First-principles data

When ZrSiC2 [R3m] is calculated with SevenNet-0 (machine-learned potential), the formation energy from the elements is -0.11 eV per atom.
We ran DFT (PBEsol) on F<sub>6</sub>HfTa [Fm-3m, #225] (remark: doubtful: a missing or small moment may come from starting with too little spin, or none) and found that its formation energy from the elements is -2.77 eV per atom.
When Zr3TiZn2N2 [Pm] is calculated with optPBE-vdW, the formation energy from the elements is -1.05 eV per atom.
When MoTa<sub>4</sub>Ti [C2/m, #12] is calculated with HSE06 hybrid DFT, the formation energy from the elements is -0.05 eV per atom.
We ran RPA@r2SCAN on HgTi<sub>2</sub> [I4/mmm, #139] and found that its formation energy from the elements is -0.12 eV per atom.
We ran MACE-MPA-0 (machine-learned potential) on AgAlGeS<sub>4</sub> [I-4, #82] and found that its formation energy from the elements is -0.57 eV per atom.
When HfPd<sub>2</sub> [P6/mmm, #191] is calculated with N12, the formation energy from the elements is -0.50 eV per atom.
When F<sub>6</sub>MnRh [R-3, #148] is calculated with r2SCAN-L (remark: not the ground state; doubtful: it includes the strain energy of another functional's geometry), the formation energy from the elements is -2.14 eV per atom.
We ran r2SCAN meta-GGA on Al5N2As2Sb [R3m] and found that its formation energy from the elements is -0.41 eV per atom.
We ran SCAN on AlLaSi<sub>2</sub> [P-3m1, #164] (remark: doubtful: it includes the strain energy of another functional's geometry) and found that its formation energy from the elements is -0.55 eV per atom.
We ran vdW-DF3-opt2 on NbPt<sub>2</sub>S<sub>3</sub>Se<sub>3</sub> [P3m1, #156] and found that its formation energy from the elements is -0.58 eV per atom.
We ran RPA@r2SCAN on ScSnZr [I4mm, #107] (remark: doubtful: it includes the strain energy of another functional's geometry) and found that its formation energy from the elements is -0.43 eV per atom.
We ran DFT (PBEsol) on CuSn [P2<sub>1</sub>/m, #11] and found that its formation energy from the elements is -0.01 eV per atom.
We ran DFT (PBEsol) on Al<sub>2</sub>Ga<sub>2</sub>NbZr [Imm2, #44] and found that its formation energy from the elements is -0.42 eV per atom.
We ran DFT (PBEsol) on HfMoN<sub>3</sub>Zr [P-6m2, #187] and found that its formation energy from the elements is -1.27 eV per atom.
When CoS [F-43m, #216] is calculated with OFR2, the formation energy from the elements is -0.39 eV per atom. In the lab, CoS (β, P63/mmc) shows a formation enthalpy of -19.8 kcal/mol (298 K).
When Cd<sub>2</sub>MgTe<sub>4</sub>Zn [Pmm2, #25] is calculated with DFT (PBEsol), the formation energy from the elements is -0.49 eV per atom.
We ran AM05 on Cd<sub>2</sub>SSe<sub>2</sub>TeZn<sub>2</sub> [P1, #1] and found that its formation energy from the elements is -0.56 eV per atom.
We ran MS-B86bl on NTi [F-43m, #216] and found that its formation energy from the elements is -1.33 eV per atom. Experimentally, NTi (Fm-3m) has a formation enthalpy of -337.86 kJ/mol (298 K).
When Cl<sub>6</sub>LiNaSr<sub>2</sub> [R3, #146] is calculated with DFT-LDA (remark: doubtful: it includes the strain energy of another functional's geometry), the formation energy from the elements is -2.37 eV per atom.
We ran r2SCAN+D3(BJ) on PdS<sub>4</sub>Se<sub>2</sub>Ta<sub>2</sub> [C2/m, #12] and found that its formation energy from the elements is -0.98 eV per atom.
We ran PET-OMat-S (machine-learned potential) on KAuCl2 [R-3m] and found that its formation energy from the elements is -1.27 eV per atom.
We ran BEEF-vdW on C<sub>3</sub>GeSi<sub>3</sub>Sn [Amm2, #38] and found that its formation energy from the elements is 0.26 eV per atom.
When La3CoSn [Pm-3m] is calculated with r2SCAN meta-GGA, the formation energy from the elements is -0.47 eV per atom.
We ran PBEsol+D3(BJ) on Ag<sub>2</sub>S<sub>4</sub>SnZn [Pc, #7] and found that its formation energy from the elements is -0.48 eV per atom.
We ran r2SCAN-L on Al2BAs2Sb [Imm2] and found that its formation energy from the elements is -0.22 eV per atom.
When AsBe<sub>2</sub>K<sub>2</sub>P [P-6m2, #187] is calculated with N12, the formation energy from the elements is -0.26 eV per atom.
We ran PET-OMAD-S (machine-learned potential) on In2Ga5N7 [I-4m2] and found that its formation energy from the elements is -0.40 eV per atom.
When Li2In2Se3Te [C2] is calculated with r2SCAN meta-GGA, the formation energy from the elements is -0.98 eV per atom.
We ran r2SCAN meta-GGA on CaCl<sub>4</sub> [P-1, #2] and found that its formation energy from the elements is -1.64 eV per atom.
When LaPd2Ga3 [P6/mmm] is calculated with HSE06 hybrid DFT, the formation energy from the elements is -0.92 eV per atom.
We ran WC on NaBaYWO6 [F-43m] (remark: doubtful: it includes the strain energy of another functional's geometry) and found that its formation energy from the elements is -2.85 eV per atom.